Calculated properties

Q: What does ωB97X-D3(BJ) give for gaseous TiO(OH) (name: hydroxooxotitanium)?
A: The zero-point energy correction is 0.415 eV.

Task: estimate the ωB97X-D3(BJ) result for gaseous SnF4(NHMe2)⁺ (doublet, in loosely held pieces, cation of: (dimethylamine)tetrafluorotin).
Answer: zero-point energy correction 2.710 eV

Q: What does ωB97X-D3(BJ) give for gaseous AuMe(PMe3) (name: methyl(trimethylphosphine)gold)?
A: The zero-point energy correction is 4.111 eV.

Q: What does ωB97X-D3(BJ) give for gaseous PdI2 (name: palladium diiodide)?
A: The zero-point energy correction is 0.035 eV.

Q: What does ωB97X-D3(BJ) give for gaseous CH2FO⁺ (singlet, rearranged, cation of: fluoromethoxy radical)?
A: The zero-point energy correction is 0.927 eV, the lowest harmonic vibrational wavenumber is 625 cm⁻¹ and the highest vibrational frequency in the harmonic approximation is 3593 cm⁻¹.

Task: estimate the ωB97X-D3(BJ) result for gaseous Ru(allyl)Cl(CO)3⁺ (doublet, cation of: (allyl)tricarbonylchlororuthenium).
Answer: zero-point energy correction 2.704 eV

Task: estimate the ωB97X-D3(BJ) result for gaseous AuO (name: gold monoxide).
Answer: zero-point energy correction 0.035 eV and harmonic wave number ν̃_harm 560 cm⁻¹

Q: What does ωB97X-D3(BJ) give for gaseous IrCl(CO)2 (name: dicarbonylchloroiridium)?
A: The zero-point energy correction is 0.507 eV, the lowest harmonic vibrational wavenumber is 13 cm⁻¹ and the highest vibrational frequency in the harmonic approximation is 2192 cm⁻¹.

Task: estimate the ωB97X-D3(BJ) result for gaseous SnMe2Br2⁻ (doublet, anion of: dibromodimethyltin).
Answer: zero-point energy correction 1.980 eV

Task: estimate the ωB97X-D3(BJ) result for gaseous Si(OMe)(OEt)⁺ (doublet, cation of: ethoxo(methoxo)silicon).
Answer: zero-point energy correction 3.108 eV

Task: estimate the ωB97X-D3(BJ) result for gaseous CBr⁺ (singlet, cation of: bromomethylidyne radical).
Answer: zero-point energy correction 0.064 eV and harmonic wave number ν̃_harm 1027 cm⁻¹

Q: What does ωB97X-D3(BJ) give for gaseous MnI(CO)5⁻ (doublet, anion of: pentacarbonyliodomanganese)?
A: The zero-point energy correction is 1.162 eV.

Q: What does ωB97X-D3(BJ) give for gaseous SiCl3(OMe)⁻ (doublet, anion of: trichloro(methoxy)silane)?
A: The zero-point energy correction is 1.276 eV.

Task: estimate the ωB97X-D3(BJ) result for gaseous RhI2⁻ (triplet, anion of: rhodium diiodide).
Answer: zero-point energy correction 0.028 eV

Q: What does ωB97X-D3(BJ) give for gaseous AsEt (name: ethylarsenic)?
A: The zero-point energy correction is 1.773 eV, the lowest harmonic vibrational wavenumber is 224 cm⁻¹ and the highest vibrational frequency in the harmonic approximation is 3136 cm⁻¹.

Task: estimate the ωB97X-D3(BJ) result for gaseous GeOF2 (name: difluorooxogermanium).
Answer: zero-point energy correction 0.203 eV

Q: What does ωB97X-D3(BJ) give for gaseous PhCF3 (name: trifluoromethylbenzene)?
A: The zero-point energy correction is 2.907 eV.

Task: estimate the ωB97X-D3(BJ) result for gaseous SiOBr⁺ (singlet, cation of: bromooxosilicon).
Answer: zero-point energy correction 0.139 eV

Task: estimate the ωB97X-D3(BJ) result for gaseous TaMeCl⁺ (triplet, cation of: chloro(methyl)tantalum).
Answer: zero-point energy correction 0.954 eV, lowest harmonic vibrational wavenumber 128 cm⁻¹ and highest vibrational frequency in the harmonic approximation 3156 cm⁻¹

Task: estimate the ωB97X-D3(BJ) result for gaseous RuF2(NH2) (name: amidodifluororuthenium) (remark: a ground state's spin is unsure).
Answer: zero-point energy correction 0.825 eV, lowest harmonic vibrational wavenumber 166 cm⁻¹ and highest vibrational frequency in the harmonic approximation 3628 cm⁻¹

Q: What does ωB97X-D3(BJ) give for gaseous Sn(NHMe)(NEtMe) (name: (ethylmethylamido)(methylamido)tin)?
A: The zero-point energy correction is 4.480 eV.

Q: What does ωB97X-D3(BJ) give for gaseous CuCl(PMe3)⁻ (doublet, anion of: chloro(trimethylphosphine)copper) (remark: the ion is at best metastable)?
A: The zero-point energy correction is 3.136 eV.

Task: estimate the ωB97X-D3(BJ) result for gaseous SnCl(OMe)⁺ (doublet, cation of: chloro(methoxo)tin).
Answer: zero-point energy correction 1.066 eV, lowest harmonic vibrational wavenumber 46 cm⁻¹ and highest vibrational frequency in the harmonic approximation 3160 cm⁻¹

Task: estimate the ωB97X-D3(BJ) result for gaseous TaO2F (name: fluorodioxotantalum).
Answer: zero-point energy correction 0.210 eV